Simulation summary

auricupride (AuCu3), Li replacing Cu, 1/24 substitution / hybrid DFT (HSE06) / electronic density of states near the Fermi level (within about 0.4 eV): 0.231 states/eV per atom
Mg4RhAu2Ag intermetallic (R-3m, #166), Sn replacing Mg (next to 3 Ag, 4 Au, 6 Mg and 1 Rh), 1/16 substitution / optB88-vdW / electronic density of states near the Fermi level (within about 0.4 eV): 0.306 states/eV per atom
In3AlN2As2 (Pm, #6), neutral As-on-In antisite (site 2 of 6), supercell of 32 atoms / GAM / electronic density of states near the Fermi level (within about 0.4 eV): 0.090 states/eV per atom
VCrMnSi (vanadium chromium manganese silicide) (F-43m, #216) / OFR2 (remark: doubtful) / electronic density of states near the Fermi level (within about 0.4 eV): 0.579 states/eV per atom / spin polarization P close to the Fermi level: -78.97 % / maximum site-projected spin moment: 1.476 μ_B
HfSe3 (hafnium selenide) (P21/m, #11), Re replacing Se (site 1 of 3), 1/24 substitution / rVV10 / electronic density of states near the Fermi level (within about 0.4 eV): 0.264 states/eV per atom
NaCd4As3 (sodium cadmium arsenide) (R-3m, #166), Bi replacing Cd (4-fold site), 1/16 substitution / DFT (PBEsol) / electronic density of states near the Fermi level (within about 0.4 eV): 0.152 states/eV per atom
ZrTiTe4 (zirconium titanium telluride) (P2/m, #10) / OFR2 / electronic density of states near the Fermi level (within about 0.4 eV): 0.426 states/eV per atom
Sc4GaC2Sb (P-6m2, #187) / DFT (LDA) / electronic density of states near the Fermi level (within about 0.4 eV): 0.461 states/eV per atom
Ta2Ni3 intermetallic (P4/nmm, #129), vanadium replacing Ta (10-fold site), 1/16 substitution / BEEF-vdW / electronic density of states near the Fermi level (within about 0.4 eV): 0.554 states/eV per atom
Fe13Si3 (iron silicide) (Pm-3m, #221) / DFT (LDA) / electronic density of states near the Fermi level (within about 0.4 eV): 1.024 states/eV per atom / spin polarization P close to the Fermi level: 22.47 % / maximum site-projected spin moment: 2.313 μ_B
LiZrCu2Au2 intermetallic (Imm2, #44) / rSCAN / electronic density of states near the Fermi level (within about 0.4 eV): 0.544 states/eV per atom
gamma-TiAl (P4/mmm, #123), Ge replacing Al, 1/16 substitution / DFT (r2SCAN) / electronic density of states near the Fermi level (within about 0.4 eV): 0.772 states/eV per atom
BaRhPd2Ga4 (R-3m), neutral Ba interstitial, 32-atom cell / hybrid DFT (HSE06) / electronic density of states near the Fermi level (within about 0.4 eV): 0.319 states/eV per atom
Ta3In2Se6 (tantalum indium selenide) (C2, #5), neutral Ta-on-Se antisite, supercell of 33 atoms / hybrid DFT (HSE06) / electronic density of states near the Fermi level (within about 0.4 eV): 0.195 states/eV per atom
Sc6BiO12 (scandium bismuth oxide) (R-3, #148), neutral interstitial Bi, supercell of 38 atoms / rMS-RPBEl (remark: doubtful: the average over energy may be far from the value at the Fermi level itself, and can even change the other way) / electronic density of states near the Fermi level (within about 0.4 eV): 0.072 states/eV per atom
Ba2MgAg2 intermetallic (P4/mbm, #127), Ca replacing Mg, 1/6 substitution / DFT (r2SCAN) / electronic density of states near the Fermi level (within about 0.4 eV): 0.689 states/eV per atom
SrCuBi intermetallic (P-6m2, #187), Te replacing Bi, 1/8 substitution / DFT (r2SCAN) / electronic density of states near the Fermi level (within about 0.4 eV): 0.264 states/eV per atom
HfSnS2Te2 (Cm, #8), neutral Sn vacancy (next to 4 S and 2 Te), supercell of 36 atoms / DFT (r2SCAN) (remark: doubtful: the average over energy may be far from the value at the Fermi level itself, and can even change the other way) / electronic density of states near the Fermi level (within about 0.4 eV): 0.119 states/eV per atom
Ba2Au6ZnGa intermetallic (R-3m, #166) / r2SCAN+SOC / electronic density of states near the Fermi level (within about 0.4 eV): 0.403 states/eV per atom
ThSi2-type YSi2, Cd replacing Y, 1/18 substitution / hybrid DFT (HSE06) / electronic density of states near the Fermi level (within about 0.4 eV): 0.355 states/eV per atom
Ti5Al11 intermetallic (Pmm2, #25) / r2SCAN-L / electronic density of states near the Fermi level (within about 0.4 eV): 0.674 states/eV per atom
TiPt3S8 (P-3m1), Sb substituting for Pt (site 1 of 2), 1 in 12 / rVV10 / electronic density of states near the Fermi level (within about 0.4 eV): 0.291 states/eV per atom
Y15ScSi16 (Fmm2) / DFT (PBEsol) / electronic density of states near the Fermi level (within about 0.4 eV): 0.543 states/eV per atom
Pt4Pd3Ni (C2/m), neutral Pt vacancy (next to 3 Ni, 5 Pd and 4 Pt), 32-atom cell / DFT (r2SCAN) / electronic density of states near the Fermi level (within about 0.4 eV): 1.169 states/eV per atom / spin polarization P close to the Fermi level: -19.00 % / net spin magnetization integrated over the cell: 10.68 μ_B / maximum site-projected spin moment: 1.211 μ_B
CaRu6P4 (calcium ruthenium phosphide) (P-6m2, #187), S replacing P (9-fold site), 1/12 substitution / r2SCAN+rVV10 / electronic density of states near the Fermi level (within about 0.4 eV): 0.493 states/eV per atom
IrB (P63/mmc), Al substituting for B, 1 in 16 / DFT (PBEsol) / electronic density of states near the Fermi level (within about 0.4 eV): 0.164 states/eV per atom
Zr8C5N (Immm, #71) / vdW-DF-C09 / electronic density of states near the Fermi level (within about 0.4 eV): 0.378 states/eV per atom
xifengite (Fe5Si3), In replacing Fe (15-fold site), 1/20 substitution / DFT (PBEsol) / electronic density of states near the Fermi level (within about 0.4 eV): 0.864 states/eV per atom / spin polarization P close to the Fermi level: -32.59 % / maximum site-projected spin moment: 1.813 μ_B
NbPd14Zn intermetallic (P4/mmm, #123), Li replacing Pd (site 1 of 5), 1/28 substitution / DFT (PBEsol) (remark: doubtful: the average over energy may be far from the value at the Fermi level itself, and can even change the other way) / electronic density of states near the Fermi level (within about 0.4 eV): 0.969 states/eV per atom
Sr3Mg4Au4 intermetallic (Immm, #71), neutral Mg-on-Au antisite (8-fold site), supercell of 33 atoms / DFT (r2SCAN) / electronic density of states near the Fermi level (within about 0.4 eV): 0.493 states/eV per atom
CaGe2P2 (R-3m, #166), Sb replacing Ge, 1/14 substitution / MS-B86bl / electronic density of states near the Fermi level (within about 0.4 eV): 0.178 states/eV per atom
CaYAu2Ga4 intermetallic (Amm2, #38) / DFT (r2SCAN) / electronic density of states near the Fermi level (within about 0.4 eV): 0.256 states/eV per atom